Computed values

Within PBEsol, WMoN2 in P3m1 is found to have a softest optical mode frequency at q = 0 (negative if unstable) of 92.73 cm^-1, a 300 K lattice-scattering resistivity in the basal plane of 64.76 micro-ohm cm, a c-axis resistivity due to electron-phonon scattering at 300 K of 43.55 micro-ohm cm, a λ_ep of 1.279 and an electronic mean free path ℓ at 300 K of 1.767 nm.
Within PBEsol, ScBiOS2 in Ima2 is found to have a theoretical energy band gap of 1.0 eV.